Computed values

Se_Ge in zinc-blende SiGe (1 in 27) was studied in HSE06 (remark: doubtful: it includes the strain energy of another functional's geometry), where its substitution energy equals 1.6 eV.

Ag_Cu in tetragonal Cu2NiAsS4 in I-42m (1 in 8) was studied in r2SCAN, where its substitution energy equals 0.7 eV.

Cd_Al in orthorhombic Pt2Al in Pnma (1 in 8) was studied in r2SCAN+rVV10 (remark: doubtful: it includes the strain energy of another functional's geometry), where its substitution energy equals 2.2 eV.

Within PBEsol, Sn substituting for Mg (12-fold site) in BaMg6Al2 in P4/mmm (1 in 48) is found to have a substitution energy of -0.7 eV.

Se_Cl (site 2 of 3) in triclinic MoSCl3 in P-1 (1 in 24) was studied in r2SCAN+rVV10 (remark: doubtful: it includes the strain energy of another functional's geometry), where its substitution energy equals 1.3 eV.

Sn_Al (site 1 of 3) in hexagonal WAl5 in P6322 (1 in 30) was studied in PBEsol, where its substitution energy equals 1.3 eV.

Zn_Al (4-fold site) in monoclinic CaAl2SiO6 in Cc (1 in 8) was studied in r2SCAN+D3(BJ) (remark: doubtful: it includes the strain energy of another functional's geometry), where its substitution energy equals 6.8 eV.

Rh_Ta in orthorhombic Ta2O5 (ditantalum pentoxide) in Cmmm (1 in 12) was studied in SevenNet-l3i5 (machine-learned potential), where its substitution energy equals 9.1 eV.

Sn substituting for Ga (site 1 of 3) in InGa3Te4 in P63mc (1 in 18) was studied in rVV10, where its substitution energy equals 0.8 eV.

P_As in tetragonal YZrAs in P4/nmm (1 in 8) was studied in SG4, where its substitution energy equals -0.2 eV.

La_Y (next to 3 Ca, 12 Mg and 1 Y) in trigonal CaMg8Y3 in P3m1 (1 in 9) was studied in optB88-vdW (remark: doubtful: it includes the strain energy of another functional's geometry), where its substitution energy equals -0.1 eV.

As substituting for S (site 5 of 7) in HfSn3S7Se in Cm (1 in 14) was studied in PBEsol (remark: doubtful: it includes the strain energy of another functional's geometry), where its substitution energy equals 1.8 eV.

Si substituting for In (next to 4 As) in In4AlN2As3 in Cm (1 in 12) was studied in HSE06, where its substitution energy equals -0.2 eV.

Ge_Al (site 1 of 2) in triclinic In2GaAl3Sb6 in P1 (1 in 9) was studied in r2SCAN (remark: doubtful), where its substitution energy equals 1.4 eV.

Sb_Ge in monoclinic Sr3Ga2GeSi in C2 (1 in 5) was studied in HSE06, where its substitution energy equals -0.5 eV.

In substituting for Zn (site 5 of 5) in Mg2Zn5S6Se in R3m (1 in 15) was studied in MACE-MPA-0 (machine-learned potential), where its substitution energy equals 0.7 eV.

Mn_In (11-fold site) in trigonal Ni2In3 in P-3m1 (1 in 18) was studied in GAM (remark: doubtful: it includes the strain energy of another functional's geometry), where its substitution energy equals 0.4 eV.

Within MS-B86bl, Sn_Bi in cubic Fr2AgBiI6 in Fm-3m (1 in 4) (remark: doubtful: it includes the strain energy of another functional's geometry) is found to have a substitution energy of 0.1 eV.

Hf_Sc in rhombohedral ScBiRu2O6 in R3 (1 in 4) was studied in PET-OMat-S (machine-learned potential), where its substitution energy equals -0.2 eV.

Within SOGGA11, Te substituting for Sb in Ga4NP2Sb in Pmm2 (1 in 4) is found to have a substitution energy of -0.4 eV.

Ga substituting for As in Ti2As in Pnma (1 in 8) was studied in HSE06, where its substitution energy equals 2.2 eV.

Within MACE-MPA-0 (machine-learned potential), Ni_Co in cubic ZrIrCo4 in F-43m (1 in 16) is found to have a substitution energy of -0.1 eV.

Within SCAN, Nb substituting for Ta in HfTaSnSe6 in P3m1 (1 in 4) (remark: doubtful: it includes the strain energy of another functional's geometry) is found to have a substitution energy of -0.3 eV.

Si_Al in tetragonal FeCu2Al4 in I4/mmm (1 in 20) was studied in PBEsol, where its substitution energy equals -0.1 eV.